First-principles data

We ran r2SCAN on r2SCAN+rVV10 geometries on a free-standing (111) film of 6 cation layers cut from monoclinic (P21/c) Hf0.5Zr0.5O2 (Hf and Zr in alternate planes, bare, doped with 1 Ti for Hf per 49 Å² cell, dopants in the middle layers) (remark: not checked against measurements) and found that its solution energy with chemical potentials set by rutile TiO$_{2}$ and m-HfO$_{2}$ is 0.327 eV per Ti and its absolute change in vacuum-level offset upon doping is 0.21 eV. We ran r2SCAN+rVV10 on a free-standing (001) film of 6 cation layers cut from antipolar orthorhombic (Pbca) HfO2 (indexed on a 10.0 × 5.2 × 5.0 Å cell, bare, doped with 1 Ti for Hf per 52 Å² cell, dopants in the middle layers) (remark: not checked against measurements) and found that its solution energy with chemical potentials set by rutile TiO$_{2}$ and m-HfO$_{2}$ is 0.336 eV per Ti and its absolute change in vacuum-level offset upon doping is 0.20 eV.